Calculated properties

At the GGA-PBE level, ZrTi2NbB8 (space group Cmmm) shows an energy of formation of -0.96 eV/atom. At the r²SCAN+rVV10 level, AlNbO4 (space group Cmc21) (remark: doubtful: it includes the strain energy of another functional's geometry) shows an energy of formation of -2.84 eV/atom. According to PBE+D3(BJ), HfZrTi2S8 (space group P2/m) has an energy of formation of -1.52 eV/atom. At the LDA level, Ti2CN (space group R-3m) shows an energy of formation of -1.59 eV/atom. According to GGA-PBEsol, a two-dimensional (2D) nanosheet of InAlSe2 has an energy of formation of -0.56 eV/atom. At the WC level, LiNbS3 (space group R3c) (remark: doubtful: it includes the strain energy of another functional's geometry) shows an energy of formation of -0.96 eV/atom. When CdTe (F-43m) is measured, the formation enthalpy is -102 kJ/mol (298 K). According to PET-OMAD-S+D3(BJ) (machine-learned potential), wurtzite CdTe (space group P6_3mc) has an energy of formation of -0.27 eV/atom. According to PET-OMat-S (machine-learned potential), YNi2Si2 (space group I4/mmm) has an energy of formation of -0.86 eV/atom. At the PBE+D4 level, CsK2GaCl6 (space group Fm-3m) (remark: doubtful: it includes the strain energy of another functional's geometry) shows an energy of formation of -1.63 eV/atom. At the LDA level, Zn8S5Se3 (space group P3m1) (remark: doubtful: it includes the strain energy of another functional's geometry) shows an energy of formation of -0.83 eV/atom. At the MS2 level, Be2GaTi3 (space group P-3m1) (remark: doubtful: it includes the strain energy of another functional's geometry) shows an energy of formation of -0.23 eV/atom. At the vdW-DF-cx level, B2NP (space group R3m) (remark: doubtful: it includes the strain energy of another functional's geometry) shows an energy of formation of -0.46 eV/atom.